formula & space group & theory & spectral reflectance R(λ) at 450 nm [%] & spectral reflectance R(λ) at 550 nm [%] & spectral reflectance R(λ) at 633 nm [%] & spectral reflectance R(λ) at 650 nm [%] \\
\hline
LaAu$_3$Al$_2$ & Cmcm, orthorhombic & r2SCAN & 50 & 52 & 52 & 53 \\
LaScPd$_2$ & P4/mmm, tetragonal & r2SCAN & 48 & 52 & 55 & 56 \\
La$_6$AgIn$_5$ & Cmmm, orthorhombic & r2SCAN & 55 & 58 & 55 & 56 \\
ZrZnSi & Pnma, orthorhombic & r2SCAN & 47 & 51 & 53 & 53 \\
SrMg3Ga & P21/m & r2SCAN & 69 & 67 & 63 & 62 \\
SrAu$_9$Zn$_3$ & C2/m, monoclinic & r2SCAN & 63 & 72 & 75 & 75 \\
Ba$_2$PtZn$_3$Ga$_4$ & P$\bar{4}$m2, tetragonal & r2SCAN & 52 & 58 & 61 & 62 \\
ZrPdPtIn & F$\bar{4}$3m, cubic & r2SCAN & 33 & 43 & 37 & 36 \\
Pt$_9$In$_2$Sn & P4/mmm, tetragonal & r2SCAN & 60 & 68 & 64 & 64 \\
TiCuZnIn & Pmmm, orthorhombic & r2SCAN & 43 & 39 & 47 & 49 \\
RuIr$_3$ & Pm$\bar{3}$m, cubic & r2SCAN & 75 & 74 & 74 & 74 \\
ZrTa$_2$NbB$_4$ & Pmm2, orthorhombic & r2SCAN & 44 & 47 & 52 & 53 \\
Ca$_2$PtGaO$_6$ & P2$_1$/c, monoclinic & r2SCAN & 20 & 15 & 13 & 12 \\
TaNiPd$_2$ & Pmmn, orthorhombic & r2SCAN & 55 & 56 & 57 & 57 \\
TiVMn$_2$ & P4/mmm, tetragonal & r2SCAN & 47 & 46 & 48 & 49 \\
Pd$_8$BiTe$_2$ & C2/m, monoclinic & r2SCAN & 51 & 57 & 58 & 59 \\
La$_4$Ga$_2$O & I4/mmm, tetragonal & r2SCAN & 50 & 51 & 52 & 51 \\
Ba$_3$CaPd$_8$ & R3m, rhombohedral & r2SCAN & 42 & 54 & 54 & 54 \\
CaNi$_3$ZnC & P6/mmm, hexagonal & r2SCAN & 45 & 51 & 53 & 52 \\
SrV2As2 & I4/mmm & r2SCAN & 38 & 31 & 39 & 39 \\
LaRuGa & Pnma, orthorhombic & r2SCAN & 59 & 58 & 60 & 60 \\
RhSn$_2$ & I4/mcm, tetragonal & r2SCAN & 47 & 56 & 57 & 57 \\
CaIn2SnBi2 & Pmc21 & r2SCAN+rVV10 & 67 & 67 & 67 & 67 \\
Y$_2$Pt$_2$In & P4/mbm, tetragonal & r2SCAN & 49 & 52 & 52 & 51 \\
Ni$_3$Sb$_2$Te$_2$ & C2/m, monoclinic & r2SCAN & 51 & 58 & 64 & 65 \\
La$_8$RuPd$_2$C & P2/m, monoclinic & r2SCAN & 51 & 50 & 49 & 49 \\
UAl2 & Fd-3m & r2SCAN & 58 & 58 & 60 & 61 \\
Sr$_3$Zn$_3$Si & C2/m, monoclinic & r2SCAN & 45 & 43 & 47 & 47 \\
Tm$_3$Ni$_6$Ga$_2$ & Im$\bar{3}$m, cubic & r2SCAN & 53 & 66 & 70 & 70 \\
Cu2Sb-type MnAlGe & P4/nmm, tetragonal & r2SCAN & 46 & 47 & 48 & 49 \\
Hf$_3$CoTe & P2$_1$/m, monoclinic & r2SCAN & 49 & 50 & 50 & 50 \\
Co$_3$RhSe$_8$ & C2/m, monoclinic & r2SCAN+rVV10 & 50 & 50 & 48 & 47 \\